Simulation summary

Si–Si bond scission in Si(SiH3)(OH)2-SiH3 (Si cluster model) by aqueous HF in the presence of HCl (reactants plus 3 explicit H2O, preformed etchant complex conc. 1 M, associative mechanism) was studied in PBE0-D3(BJ)/SMD//B3LYP-D4 (remark: this method missed its lab check), where its Gibbs energy of the reactant complex relative to the separated reactants (25 °C) equals 13.5 kJ/mol, its Gibbs energy of the first transition state relative to the separated reactants (Si-F forms and H transfer, 25 °C) equals 71.0 kJ/mol, its Gibbs energy of the intermediate relative to the separated reactants (adduct, 25 °C) equals 63.3 kJ/mol, its Gibbs energy of the second transition state relative to the separated reactants (Si-Si breaks and 2 H transfers, 25 °C) equals 92.0 kJ/mol and its Gibbs energy of the product complex relative to the separated reactants (25 °C) equals -90.3 kJ/mol.
Within r2SCAN+rVV10, a shorted BaTiO3-based FeCAP (P4mm phase, (001) orientation) with Au(001) electrodes (16 cation planes thick, ending in TiO2 below and BaO above, fcc Au strained to fit the film, abrupt single-domain model, polarized toward the top interface, reached by spontaneous reversal from the opposite polarity, planes counted from the interface that the polarization points away from) (remark: not checked against measurements) is found to have a mean cation Bader charge in cation plane 1 of 2.24 e, a mean cation Bader charge in cation plane 2 of 1.57 e, a mean cation Bader charge in cation plane 3 of 2.29 e, a mean cation Bader charge in cation plane 4 of 1.56 e, a mean cation Bader charge in cation plane 5 of 2.30 e and a mean cation Bader charge in cation plane 6 of 1.56 e.
Within DD-PBE0 on r2SCAN+rVV10 geometries, a perovskite SrHfO3 supercell of 8 formula units with 1 Hf replaced by Sr and 1 O removed (most favorable arrangement found, P1 symmetry, no external stress) (remark: not checked against measurements) is found to have a theoretical band gap of 4.6 eV.
Within rev-vdW-DF2//r2SCAN+rVV10, bis(tert-butylimido)bis(dimethylamido)molybdenum adsorbed on a full inhibitor layer of pyridine (bound by pyridine → C5H4N* + ½ H2; 4.7 per nm²), less one molecule per cell, on bare W(110) slab (slab cell with a surface area of 1.48 nm²) (remark: not checked against measurements) is found to have a molecular adsorption energy (negative if bound) of -1.03 eV.
Within ωB97M-V//ωB97X-D3(BJ), gaseous CH3NC(CH3)NH (remark: not checked against measurements) is found to have an adiabatic electron affinity of 1.89 eV.
A Ga atom (bonded to 4 O; 2.61 Å from the defect) at interstitial H (charge -1; as a hydroxyl; nearest metals Zn at 2.4 Å, Ga at 2.4 Å, Ga at 2.5 Å, Ga at 2.6 Å and In at 2.7 Å) in amorphous InGaZnO4 of low density (5.53 g/cm³) was studied in HSE06 on r2SCAN geometries (remark: such values missed their lab check; a learned potential made the glass; metals trap two of the electrons, and in HSE06 such forms are almost never as stable as charge +1; includes a lasting rearrangement of the glass), where its quadrupole coupling C_Q of ⁷¹Ga equals 17.8 MHz.
A Si vacancy (charge 0; 1.0 Å into the Si from the interface; nearest its centre are O at 1.4 Å, Si at 2.3 Å and Si at 2.4 Å) in a stack of SiO2 on (110)-oriented Si was studied in PBEsol on HSE06 geometries (remark: atoms' shifts narrowly missed their lab check; one small model of the interface; atoms move off their sites), where its initial-state O 1s binding-energy shift caused by the defect (one atom 3.8 Å from the defect's centre) equals -0.01 eV, its initial-state Si 2p binding-energy shift caused by the defect (one atom 3.9 Å from the defect's centre) equals -0.06 eV, its initial-state O 1s binding-energy shift caused by the defect (one atom 4.0 Å from the defect's centre, the lower in value of 2 sorts there) equals 0.02 eV, its initial-state O 1s binding-energy shift caused by the defect (one atom 4.0 Å from the defect's centre, the higher in value of 2 sorts there) equals 0.13 eV and its initial-state Si 2p binding-energy shift caused by the defect (one atom 4.1 Å from the defect's centre) equals -0.02 eV.
Within rev-vdW-DF2//r2SCAN+rVV10, a reorganized form of the bare monoclinic HfO2 (001) facet after HF adsorption to a coverage of 11.4 nm⁻² (A = 1.05 nm² per surface cell) (remark: a rebuilt layer, which a real surface needn't reach) is found to have a shift of the vacuum level from the unmodified surface (against the potential deep in the slab) of -1.05 eV.
The reaction C2H3O* + H2 → C2H4O + H* at a full inhibitor layer of acetic acid (bound by AcOH → C2H3O* + O* + ½ H2; 3.9 per nm²) on bare Mo(110) slab (10 Pa gas pressure, 1.54 nm² cell) was studied in transition-state theory on optB88-vdW//r2SCAN+rVV10 (remark: r2SCAN+rVV10 missed its lab check on layers' densities and losses; the loss may only thin the layer), where its log10 of the net rate per site in s⁻¹, ignoring competing reactions (150 °C) equals -4.7, its log10 of the net rate per site in s⁻¹, ignoring competing reactions (250 °C) equals -2.6, its log10 of the net rate per site in s⁻¹, ignoring competing reactions (350 °C) equals -1.6 and its log10 of the net rate per site in s⁻¹, ignoring competing reactions (450 °C) equals -1.0.
the (02-21) twin boundary in corundum Al2O3 was studied in DFT (r2SCAN) (remark: not checked against measurements), where its work of separation to the crystal's plain, relaxed faces equals 2.89 J/m² and its work of cleaving the perfect crystal on the boundary's planes equals 4.65 J/m².
Within scalar-relativistic r2SCAN, a pair of neutral Mg and Nb atoms in vacuum (for the lowest-energy unrestricted determinant found) is found to have a net number of unpaired spins (0.2 Å apart) of 3, a net number of unpaired spins (0.25 Å apart) of 1, a net number of unpaired spins (0.3 Å apart) of 1, a net number of unpaired spins (0.35 Å apart) of 1, a net number of unpaired spins (0.4 Å apart) of 1 and a net number of unpaired spins (0.45 Å apart) of 3.
A substitutional gold impurity at the aluminum site in CuAu-ordered Ga0.5Al0.5As (alloy with ordered site occupancies) was studied in DD-RSH-CAM, where its zero phonon line (hole capture at charge -2) equals 1.03 eV, its relaxation energy (hole capture at charge -2) equals 0.13 eV, its mean phonon energy (hole capture at charge -2) equals 31 meV, its lower bound on the Huang Rhys factor (hole capture at charge -2) equals 4.0, its classical barrier to nonradiative capture (hole capture at charge -2) equals 1.59 eV and its emission peak if radiative (hole capture at charge -2) equals 0.90 eV.
Within ωB97X-D3(BJ), the transition state of the gas-phase ligand exchange Ru(Me-amd)2(CO)2 + Al(CH3)3 → Ru(Me-amd)(CH3)(CO)2 + Al(Me-amd)(CH3)2 (singlet path, step 1 of 2; Me-amd: N,N'-dimethylacetamidinate) is found to have a Al-N distance (bond that the reaction forms) of 1.98 Å and a Al-N Mayer bond order (bond that the reaction forms) of 0.51.
Within DFT (r2SCAN), Cu substituting for Al at the Σ3 (111)[1-10] symmetric tilt grain boundary in NiAl with the CsCl structure (on the most open Al site of the GB, 1 solute/0.57 nm²) (remark: not checked against measurements) is found to have a segregation energy from a substitutional site in bulk NiAl (negative if bound) of 0.16 eV.
An O atom (bonded to 1 In and 3 Zn at 1.98 to 2.09 Å) in a-In–Ga–Zn–O with cation ratio In:Ga:Zn = 5:1:6 (melt-quench model no. 3, without defects) was studied in HSE06 on r2SCAN geometries (remark: such values missed their lab check; a learned potential made the glass; the sign means little, as η is near 1), where its quadrupole coupling C_Q of ¹⁷O equals -2.46 MHz.
Within ωB97M-V without VV10//ωB97X-D3(BJ), gaseous Al(iPr)3 (name: triisopropylaluminium) (remark: not checked against measurements) is found to have a mean static electronic polarizability of 20.7 Å³.
Within DFT (r2SCAN), interstitial In in OH-containing a-SiO2 at one OH group per six Si (net charge +1, Fermi energy at midgap, cell average over ground-state sites) (remark: not checked against measurements; the glass is a bond-switching model) is found to have a solution energy (against bulk In) of 0.09 eV and a solution energy (against a free In atom) of -2.31 eV.
The reaction SiH3CH3(g) → SiH2CH3* + H* (dissociative adsorption) at the two atoms of one dimer (bare Si and bare Si) on Si0.5Ge0.5(001)-(2×1), clean surface (lateral cell area of 2.46 nm²) was studied in transition-state theory on HSE06-D3(BJ)//r2SCAN+rVV10 (remark: r2SCAN+rVV10 missed its lab check on barriers; one random arrangement of the alloy), where its log10 of the rate of crossing the barrier in s⁻¹ (from the gas at 1 Torr, per free site, 400 °C) equals 3.9, its log10 of the rate of crossing the barrier in s⁻¹ (from the gas at 1 Torr, per free site, 600 °C) equals 3.5, its log10 of the rate of crossing the barrier in s⁻¹ (from the gas at 1 Torr, per free site, 800 °C) equals 3.3, its log10 of the rate of crossing the barrier in s⁻¹ (from the gas at 1 Torr, per free site, 1000 °C) equals 3.2, its log10 of the rate constant of crossing the barrier in s⁻¹ (from the adsorbed state, 400 °C) equals 10.2 and its log10 of the rate constant of crossing the barrier in s⁻¹ (from the adsorbed state, 600 °C) equals 10.7.
Within LAK on r2SCAN geometries, In2O3 (Ia-3) with Mo on 6.25% of the In sites (1.9×10²¹ cm⁻³) (periodic array of neutral dopants, site beside 6 O, at the undoped r2SCAN lattice, site symmetry -3, no spin-orbit coupling) (remark: not checked against measurements; another form is close in energy, and other methods may prefer it; dopant states pin the Fermi level, so the carrier count is an estimate) is found to have a mean energy of the majority-spin Mo d level in the conduction band (above the valence band edge) of 2.35 eV, a bottom of the majority-spin Mo d level in the conduction band (above the valence band edge) of 2.23 eV, a top of the majority-spin Mo d level in the conduction band (above the valence band edge) of 2.43 eV, a filling of the majority-spin Mo d level in the conduction band of 99 % and a share on Mo of the majority-spin Mo d level in the conduction band of 78 %.
A Ga atom (bonded to 4 O; 3.96 Å from the defect) at an O vacancy holding one H (charge +1; as H on metal; the missing O was bonded to 1 In, 1 Ga and 1 Zn; nearest metals Zn at 1.8 Å, In at 2.2 Å, Ga at 2.7 Å, Zn at 3.3 Å and Zn at 3.7 Å) in amorphous In-Ga-Zn oxide (In:Ga:Zn = 1:3:2) was studied in DFT (r2SCAN) (remark: not checked against measurements; a learned potential made the glass; without the cell's charged background, about 0.2 eV higher per unit of positive charge; with the core hole its sign may differ), where its initial-state Ga 1s binding-energy shift (relative to its element's mean in the defect-free film) equals 0.18 eV and its initial-state Ga 1s binding-energy shift (relative to the same atom without the defect) equals 0.05 eV.
Within ωB97X-D3(BJ), gaseous IrH2(hfac)(CO) (hfac: hexafluoroacetylacetonate) is found to have a dipole moment of 0.38 D.
A pair made of a silicon vacancy and a substitutional sulfur impurity at the oxygen site in low quartz (silicon(IV) oxide) (net charge 0 e) was studied in DFT (r2SCAN) (remark: such values missed their lab check), where its initial-state Si 2p binding-energy shift from the perfect crystal (one atom 3.1 Å from the defect's centre) equals 0.42 eV, its initial-state Si 2p binding-energy shift from the perfect crystal (one atom 3.3 Å from the defect's centre) equals 0.63 eV, its initial-state O 1s binding-energy shift from the perfect crystal (one atom 3.3 Å from the defect's centre) equals -0.45 eV, its initial-state Si 2p binding-energy shift from the perfect crystal (one atom 3.4 Å from the defect's centre) equals -0.12 eV, its initial-state O 1s binding-energy shift from the perfect crystal (one atom 3.5 Å from the defect's centre, the lower in value of 2 sorts there) equals 0.18 eV and its initial-state O 1s binding-energy shift from the perfect crystal (one atom 3.5 Å from the defect's centre, the higher in value of 2 sorts there) equals 0.32 eV.
Within ωB97M-V//ωB97X-D3(BJ), the gas-phase dissociation GeOBr⁻ → GeBr + O⁻ (remark: not checked against measurements) is found to have a dissociation energy at 0 K of 6.07 eV.
An O atom (bonded to 1 Ga and 3 Zn; 3.28 Å from the defect) at interstitial H (charge -1; as a hydroxyl; nearest metals Ga at 2.3 Å, Zn at 2.4 Å, Zn at 2.7 Å, Zn at 2.8 Å and In at 3.0 Å) in a-In–Ga–Zn–O with cation ratio In:Ga:Zn = 1:3:6 was studied in HSE06 on r2SCAN geometries (remark: such values missed their lab check; a learned potential made the glass; metals trap two of the electrons, and in HSE06 such forms are almost never as stable as charge +1), where its quadrupole coupling C_Q of ¹⁷O equals -1.47 MHz.